Crystal, Case, Functional, Remark, Result
"amorphous WO3 slab with a surface OH density of 4.1 per nm², modeling the native oxide on tungsten", "bis(ethylcyclopentadienyl)ruthenium adsorbed on a full inhibitor layer of bis(dimethylamino)dimethylsilane (bound by SiMe2(NMe2)2 + 2 H* → SiC4H13N* + C2H7N; 2.0 per nm²), less one molecule per cell,, 1.46 nm² cell, gas at 10 Pa", transition-state theory on optB88-vdW//r2SCAN+rVV10, not checked against measurements; one patch of a glass that a learned potential made; with estimated vibrations, "base-10 logarithm of the equilibrium fractional coverage of the intact adsorbate at 250 °C, without reactions -1.8"
amorphous Si3N4 with 4.3×10¹⁴ cm⁻² NH2 and 4.3×10¹⁴ cm⁻² NH, "p-toluidine adsorbed, 1.16 nm² cell, gas at 10 Pa", transition-state theory on HSE06-D3(BJ)//r2SCAN+rVV10, not checked against measurements; one patch of a glass that a learned potential made; the slab has a lower form, "base-10 logarithm of the equilibrium fractional coverage of the intact adsorbate at 250 °C, without reactions -5.1"
bare Cu(111), "HfCl4 adsorbed on a full inhibitor layer of (dimethylamino)dimethyl(octyl)silane (bound by SiMe2(nOct)(NMe2) → SiC12H28N* + ½ H2; 1.3 per nm²), less one molecule per cell,, 1.48 nm² cell, gas at 10 Pa", transition-state theory on r2SCAN+rVV10, not checked against measurements; with estimated vibrations, "base-10 logarithm of the equilibrium fractional coverage of the intact adsorbate at 250 °C, without reactions 0.0"
bare TiN(100), "MoO2Cl2 adsorbed on a full inhibitor layer of 3-hexyne (bound by hexyne → C6H9* + ½ H2; 2.8 per nm²), less one molecule per cell,, 1.78 nm² cell, gas at 10 Pa", transition-state theory on r2SCAN+rVV10, not checked against measurements; its electronic state is in doubt; with estimated vibrations, "base-10 logarithm of the equilibrium fractional coverage of the intact adsorbate at 400 °C, without reactions 0.0"
amorphous SiO2 with 4.1 OH per 100 Å² of surface, "butylsilane adsorbed, 1.45 nm² cell, gas at 10 Pa", transition-state theory on optB88-vdW//r2SCAN+rVV10, not checked against measurements; one patch of a glass that a learned potential made; the slab has a lower form, "base-10 logarithm of the equilibrium fractional coverage of the intact adsorbate at 250 °C, without reactions -4.9"
pristine Ru(0001), "RuO4 adsorbed on a full inhibitor layer of benzotriazole (bound by benzotriazole → C6H5N3*; 1.9 per nm²), 1.57 nm² cell, gas at 10 Pa", transition-state theory on r2SCAN+rVV10, not checked against measurements; with estimated vibrations, "base-10 logarithm of the equilibrium fractional coverage of the intact adsorbate at 250 °C, without reactions 0.0"
bare Mo(110), "acetylacetone (enol) adsorbed, 1.12 nm² cell, gas at 10 Pa", transition-state theory on r2SCAN+rVV10, -, "base-10 logarithm of the equilibrium fractional coverage of the intact adsorbate at 250 °C, without reactions 0.0"
"hydroxylated monoclinic ZrO2(-111), with 4.5 bridging OH per nm²", "tetrakis(dimethylamido)hafnium adsorbed on a full inhibitor layer of butanal (bound by butanal + H* → C4H9O*; 3.0 per nm²), 1.33 nm² cell, gas at 10 Pa", transition-state theory on HSE06-D3(BJ)//r2SCAN+rVV10, not checked against measurements; with estimated vibrations, "base-10 logarithm of the equilibrium fractional coverage of the intact adsorbate at 250 °C, without reactions -7.9"
amorphous HfO2 with 6.7 OH per 100 Å² of surface, "MoO2Cl2 adsorbed on a full inhibitor layer of butanethiol (bound by BuSH + OH* → C4H9S* + H2O; 3.3 per nm²), 1.19 nm² cell, gas at 10 Pa", transition-state theory on optB88-vdW//r2SCAN+rVV10, not checked against measurements; one patch of a glass that a learned potential made; with estimated vibrations, "base-10 logarithm of the equilibrium fractional coverage of the intact adsorbate at 400 °C, without reactions -4.9"
amorphous Al2O3 with 7.2 OH per 100 Å² of surface, "trimethylaluminium adsorbed on a full inhibitor layer of (dimethylamino)trimethylsilane (bound by SiMe3(NMe2) + H* → SiC3H9* + C2H7N; 2.7 per nm²), 1.11 nm² cell, gas at 10 Pa", transition-state theory on optB88-vdW//r2SCAN+rVV10, not checked against measurements; one patch of a glass that a learned potential made; the slab has a lower form; with estimated vibrations, "base-10 logarithm of the equilibrium fractional coverage of the intact adsorbate at 250 °C, without reactions -6.9"
pristine W(110), "(cyclopentadienyl)tris(dimethylamido)hafnium adsorbed on a full inhibitor layer of butanal (bound by butanal → C4H7O* + ½ H2; 4.0 per nm²), 1.48 nm² cell, gas at 10 Pa", transition-state theory on rev-vdW-DF2//r2SCAN+rVV10, not checked against measurements; with estimated vibrations, "base-10 logarithm of the equilibrium fractional coverage of the intact adsorbate at 250 °C, without reactions -10.8"